Calculated properties

Q: What does RPBE//rev-vdW-DF2 give for the reaction WCl5(g) + 9 SiH3Cl(g) → WSi2(s) + 7 SiCl2(g) + 27/2 H2(g) (remark: this method missed its lab check, putting depositions too far uphill)?
A: The ΔEel for the reaction is 5.17 eV, the reaction free energy at 200 °C with each gas at 1 bar is -1.68 eV, the reaction free energy at 300 °C with each gas at 1 bar is -2.94 eV and the reaction free energy at 400 °C with each gas at 1 bar is -4.22 eV.

Q: What does r²SCAN give for a Ga atom (bonded to 6 O at 1.91 to 2.30 Å) in amorphous Ga2O3 (defect-free, quenched sample 3) (remark: such values missed their lab check; a learned potential made the glass)?
A: The gallium-71 quadrupolar coupling C_Q is 20.6 MHz and the ηQ is 0.78.

Q: What does HSE06 on r2SCAN geometries give for an O atom (bonded to 2 Ga and 1 Zn at 1.82 to 1.98 Å) in a-InGaZnO (In:Ga:Zn = 2:1:3) (non-defective cell, melt-quench realization 2) (remark: such values missed their lab check; a learned potential made the glass)?
A: The C_Q(¹⁷O) is 4.59 MHz.

Task: estimate the detailed balance with unit sticking on optB88-vdW//rev-vdW-DF2 result for cyclic CH2CH2CH2CH2CH2 adsorbed on the Co(0001) surface (remark: the same calculation in rev-vdW-DF2 missed its lab check on binding energies).
Answer: log10 of the rate constant for desorption in s⁻¹ at 200 °C 9.5, log10 of the rate constant for desorption in s⁻¹ at 300 °C 10.5 and log10 of the rate constant for desorption in s⁻¹ at 400 °C 11.2

Q: What does r2SCAN on r2SCAN+rVV10 geometries give for reacted O3 (split into 3 × O (on Ti)) on clean TiN(100) slab (coverage = 0.86/nm2) (remark: other products may be lower)?
A: The work function after adsorption is 5.10 eV.

Q: What does HSE06 ΔSCF on r2SCAN+rVV10 geometries give for a C atom (in C2H6Al; bonded to 3 H and Al; one of 2 alike) of reacted AlMe3 (split into C2H6Al (on O) and CH3 (on Si)) on amorphous SiO2 surface at a coverage of 4.1 Si-CH3 groups per nm² (coverage = 0.69/nm2) (remark: its lab check passed, but had no case like this; one small patch, and a learned potential made the glass; other products may be lower)?
A: The C 1s core-level binding energy (CLBE, from the surface's pre-adsorption vacuum level, aligned to one measured peak) is 289.00 eV.

Q: What does r²SCAN give for a Zn atom (bonded to 4 O; 2.55 Å from the defect) at interstitial H (charge +1; as a hydroxyl; nearest metals Zn at 2.5 Å, In at 2.7 Å, In at 2.8 Å, In at 3.2 Å and In at 3.2 Å) in amorphous In-Ga-Zn oxide (In:Ga:Zn = 2:1:1) (remark: such values missed their lab check; a learned potential made the glass)?
A: The nuclear quadrupole coupling constant C_Q of ⁶⁷Zn is 20.5 MHz and the ηQ is 0.79.

Task: estimate the PBEsol result for a 3-atom Ru cluster on θ-TaN(0001), with a full layer of NH in the places of the next N (lowest flat-lying form) (remark: an idealized termination).
Answer: minimum Ru–Ru distance within the cluster 2.21 angstrom, closest contact with a surface H atom 1.93 angstrom, net Bader charge of the cluster 0.87 e, Hirshfeld-partitioned net spin moment on the supported cluster 0.0 μ_B and cluster–support adhesion energy, E_adh (gas-phase cluster fixed in the adsorbed geometry as reference, positive for binding) 3.50 eV

Q: What does non-spin-polarized r2SCAN+rVV10//rev-vdW-DF2 in VASP give for the H-transfer step from adsorbed CH2N to the Ru(0001) surface, CH2N* → HCN* + H* (remark: the same calculation in rev-vdW-DF2 missed its lab check; these minima needn't be the lowest)?
A: The forward activation energy from the local minimum immediately preceding the transition state is 0.669 eV and the reverse activation energy relative to the adjacent product-side local minimum is 0.715 eV.

Task: estimate the harmonic transition-state theory on RPBE//rev-vdW-DF2 result for the surface reaction Ta(CH3C(CH2)(CH3)N)(ads) → Ta(ads) + CH3C(CH2)(CH3)N(ads) on TaSi2(10-12) (Si termination) (remark: the saddle has no imaginary mode on a rigid slab; the surface itself rearranges).
Answer: lg(k_fwd/s⁻¹) at 200 °C -5.7, lg(k_fwd/s⁻¹) at 300 °C -2.5, lg(k_fwd/s⁻¹) at 400 °C -0.4 and base-10 logarithm of the per-site reverse rate constant in s⁻¹ at 300 °C and unit coverages 4.3

Task: estimate the LC-ωPBE-D3(BJ)/SMD//B3LYP-D4 result for the aqueous reaction with reactants H2O and Si(OH)2(OSiH3)(CH2SiH3) and products SiH3(OH) and Si(OH)3(CH2SiH3) (1 M undissociated species in pure water, implicit solvent only) (remark: checked against only a few measurements).
Answer: ΔG_rxn at 25 °C 9.8 kJ/mol

Q: What does r2SCAN+rVV10//rev-vdW-DF2 give for loss of hydrogen to the surface, cyclo[CH2CH2CH2CH2CH2CH2CH2CH]* → cyclo[CH2CH2CH2CH2CH2CH2CHCH]* + H*, on Al-terminated θ-CuAl2(001) (remark: not checked against measurements)?
A: The surface reaction energy ΔE, each adsorbate in its own cell is 0.10 eV.

Task: estimate the r2SCAN+rVV10 result for a single Mo adatom on Mo(110) under 1.5% of biaxial compression.
Answer: closest Mo separation at the energetically most favourable adsorption site 2.40 angstrom, adsorption height at the most stable site, measured from the clean surface's topmost atom 1.84 angstrom, net Bader charge at the lowest-energy adsorption site -0.09 e and abs(ms) of the adatom from Hirshfeld partitioning, lowest-energy adsorption site 0.00 μ_B

Task: estimate the transition-state theory on optB88-vdW//r2SCAN+rVV10 result for WCl5 adsorbed on a full inhibitor layer of acetylacetone (enol) (bound by Hacac → C5H7O2* + ½ H2; 2.7 per nm²) on bare W(110) (1.48 nm² cell) (remark: not checked against measurements; the adsorbed precursor is ionized, so this holds only at about one per cell; with estimated vibrations).
Answer: kB T² d ln k_des/dT for molecular desorption at 400 °C 0.94 eV, log10 of the molecular desorption rate constant in s⁻¹ at 250 °C 7.8, log10 of the molecular desorption rate constant in s⁻¹ at 400 °C 9.9 and log10 of the molecular desorption rate constant in s⁻¹ at 550 °C 11.2

Q: What does HSE06 ΔSCF on r2SCAN geometries give for an In atom (neighbours O at 2.07, 2.08, 2.14, 2.21, 2.38 and 2.38 Å; nearest metal Zn at 3.07 Å; 2.69 Å from the defect) at interstitial H (charge +1; as a hydroxyl; nearest metals Ga at 2.5 Å, Ga at 2.5 Å, In at 2.7 Å, In at 2.7 Å and In at 3.0 Å) in a-InGaZnO4 (cooling rate 3 K/ps) (remark: not checked against measurements; a learned potential made the glass; without the cell's charged background, about 0.2 eV higher per unit of positive charge)?
A: The core-electron binding energy shift ΔCEBE of In 3d from the In mean in the defect-free film is 0.23 eV.

Q: What does PBE0-D3(BJ)//ωB97X-D3(BJ) give for the reaction CCl2I2(g) → CClI2(g) + Cl(g) (remark: not checked against measurements)?
A: The energy required to break the bond at T = 0 K is 2.73 eV.